First-principles data

compound & symmetry & theory & remark & formation enthalpy [eV/atom] \\
\hline
Fe7Pt & Pmmm & LDA & doubtful: it includes the strain energy of another functional's geometry & 0.11 \\
rhombohedral Ru$_3$PtAl$_4$ & R$\bar{3}$m & r2SCAN & - & -0.92 \\
tetragonal Pd$_2$Co$_3$Pt$_2$Ni & I$\bar{4}$m2 & PET-OMat-S (machine-learned potential) & - & -0.02 \\
rhombohedral BaAgCl$_6$ & R$\bar{3}$m & r2SCAN & - & -1.19 \\